First-principles data

Formula	Symmetry	System	Theory	Remark	1D effective phonon energy ħΩ, charge +3, +3/+2 CCD [meV]	Reorganisation energy λ for q = +2, starting at the q = +3 equilibrium geometry [eV]	Electron–phonon coupling strength (Huang–Rhys factor) in charge state +2, from the geometry of charge state +3	1D effective phonon energy ħΩ, charge +2, +3/+2 CCD [meV]	Photoluminescence linewidth at 0 K for recombination of a conduction-band electron with the defect in charge state +3 [eV]
monoclinic HfO2	P21/c	silicon dopant on a hafnium site complexed with a tungsten dopant on a hafnium site, net spin 1 μB at charge +3 and 0 μB at charge +2	r2SCAN	the same atoms are lower as another defect; one charge would lose its carrier to a band; such values missed their lab check	24	1.19	34	30	0.55